First-principles data

Crystal, System, Method, Rise of the Ru (at 14.69 fs) [Å], Rise of the Ru (at 27.32 fs) [Å], Rise of the Ru (at 43.9 fs) [Å], Rise of the Ru (at 61.88 fs) [Å], Rise of the Ru (at 82.88 fs) [Å], Rise of the Ru (at 109.87 fs) [Å]
"Ru(0001), with a quarter layer of O in hcp hollows (2×2)", "recoil ejection of Ru from the surface, out-of-plane outward kick to Ru, recoil energy 8.108 eV, surface bonds 9 Ru-Ru, 1.23 Å below the highest atom, 1.01 nm² cell, T 0 K, one MD run", r2SCAN molecular dynamics, 0.56, 1.01, 1.54, 2.04, 2.53, 3.03